Calculated properties

1. triclinic InGeBr3 [P-1, #2], neutral point defect V_Ge, 30-atom cell: DD-RSH-CAM calculated largest eigenvalue gap in the neighborhood of the Fermi level 2.192 eV, calculated energy of the lowest unoccupied state relative to the highest occupied state 2.192 eV
2. monoclinic AuTa8 [C2/m, #12]: EAM (force field) atomic volume 18.2 Å^3/atom
3. monoclinic Sn2TeSeO10 [C2, #5]: DFT-PBEsol absorption edge at α = 10 μm⁻¹ 2.585 eV, reflectance R at λ = 589 nm 16.02 %, n(589 nm) 2.316, imaginary refractive index (589 nm) 0.189, n(193 nm) 2.049, imaginary refractive index (193 nm) 0.604
4. rhombohedral Ga2In3As4Sb(11-20) surface [R3m, #160], 8.5 Å film: DFT-r2SCAN specific surface energy 0.47 J/m²
5. cubic La4Si3 [I-43d, #220], point defect Ca_La, 6.25% Ca: DFT-PBEsol (remark: doubtful) electronic density of states near the Fermi level (within about 0.4 eV) 0.707 states/eV per atom
6. RuPt4Pd3 [I4/mmm], (100) surface, 5.8 Å film: DFT-HSE06 calculated bandgap energy 0.00 eV
7. tetragonal CuPtCo(110) surface [P4mm, #99], 7.6 Å film: DFT-HSE06 electronic density of states near the Fermi level (within about 0.2 eV) 0.324 states/eV per atom, spin polarisation of the electronic states near the Fermi level 4.79 %, largest atomic spin magnetic moment 2.402 μB
8. Ta2MoCo9 [P-3m1]: DFT-r2SCAN unit cell dimension a 5.069 angstrom, lattice parameter c 6.206 angstrom
9. monoclinic Sn4PbTe5 [C2/m, #12], point defect Sb_Sn (site 2 of 2), 1 in 12: rev-vdW-DF2 (remark: doubtful: it includes the strain energy of another functional's geometry) substitution energy E_sub 1.05 eV
10. tetragonal Ni2HfSi2 [I4/mmm, #139], point defect Sn_Si, 1 in 10: DFT-r2SCAN unit cell dimension a 3.766 angstrom, lattice parameter c 9.727 angstrom, mean dopant-site bond length (CN = 5) 2.457 angstrom, volume change per atom 3.418 %
11. monoclinic TiInTlF6(010) surface [Cm, #8], 6.0 Å film: DFT-HSE06 calculated minimum vertical band gap 4.060 eV
12. tetragonal Zn2Ir2LaB [P4/mmm, #123], point defect Y_La, 1 in 4: DFT (LDA) electronic density of states near the Fermi level (within about 0.4 eV) 0.289 states/eV per atom
13. Bi3TeSe3 [P21/m], (010) surface, 8.1 Å film: DFT-HSE06 (remark: doubtful: it includes the strain energy of another functional's geometry) specific surface energy 0.15 J/m²
14. WMo3S6Te2 [Pm]: evGW0@r²SCAN calculated largest eigenvalue gap in the neighborhood of the Fermi level 1.262 eV, calculated energy of the lowest unoccupied state relative to the highest occupied state 1.262 eV
15. hexagonal Al2Fe6B [P-62m, #189], neutral point defect Al_Fe (14-fold site), 27-atom cell, from the pure elements: DFT-PBEsol defect formation energy 0.19 eV
16. trigonal Bi2VZr3Hf3 [P31m, #157], neutral point defect v_Zr, 27-atom cell, from the pure elements: DFT-HSE06 (remark: doubtful: it includes the strain energy of another functional's geometry) defect formation energy 2.14 eV
17. hexagonal-diamond Ge, point defect H_Ge, 1 in 48: DFT-r2SCAN unit cell dimension a 3.960 angstrom, lattice parameter c 6.633 angstrom, mean dopant-site bond length (CN = 4) 2.457 angstrom, volume change per atom -1.164 %
18. tetragonal GaPd2Mg [P4/mmm, #123], neutral point defect H_i, 32-atom cell: BEEF-vdW electronic density of states near the Fermi level (within about 0.4 eV) 0.337 states/eV per atom
19. Rb2ZrCl4Br2 [I4/m]: DFT-PBEsol atomic volume 30.7 Å^3/atom
20. cubic PdBi2 [Pa-3, #205]: DFT-r2SCAN electronic density of states near the Fermi level (within about 0.4 eV) 0.439 states/eV per atom
21. tetragonal SnGe6Si [I-4, #82], point defect Pb_Ge (site 2 of 3), 1 in 24: evGW0@r²SCAN calculated largest eigenvalue gap in the neighborhood of the Fermi level 0.588 eV, calculated energy of the lowest unoccupied state relative to the highest occupied state 0.588 eV
22. trigonal Pt2Sn2TaSe10 [P-3m1, #164], neutral point defect Sn_Pt, 45-atom cell, from the pure elements: r²SCAN+D3(BJ) defect formation energy -0.13 eV
23. CeO [Fm-3m], (001) surface, 7.4 Å film: DFT (LDA) E_vac − EF 1.62 eV
24. cubic SnFeNb6 [Pm-3, #200], point defect Pb_Sn, 1 in 4: DFT (LDA) electronic density of states near the Fermi level (within about 0.4 eV) 1.100 states/eV per atom, spin polarisation of the electronic states near the Fermi level 0.79 %, cell spin magnetic moment 0.147 μB, largest atomic spin magnetic moment 0.057 μB